## rhombohedral InGa4N2As3 in R3m, no. 160, P = 6 GPa
r2SCAN meta-GGA results
change in volume: -6.045 %

## tetragonal TiNiPd2 in P4/mmm, no. 123, P = 3 GPa
r2SCAN meta-GGA results
change in volume: -1.431 %

## rhombohedral Sn6Si3Ge in R3m, no. 160, P = 3 GPa
r2SCAN meta-GGA results
change in volume: -4.688 %

## rhombohedral Ga3AlPAs3 in R3m, no. 160, P = 6 GPa
HSE06 hybrid DFT results
change in volume: -6.543 %

## RaSnF6 in R-3, at 6 GPa
r2SCAN meta-GGA results
change in volume: -10.14 %

## delafossite copper(I) gallium oxide, P = 5 GPa
r2SCAN meta-GGA results
change in volume: -2.792 %

## tetragonal CeFeGe3 in I4mm, no. 107, P = 2.5 GPa
r2SCAN meta-GGA results
change in volume: -2.176 %

## trigonal ScInW2O8 in P-3m1, no. 164, P = 4 GPa
r2SCAN meta-GGA results
change in volume: -8.271 %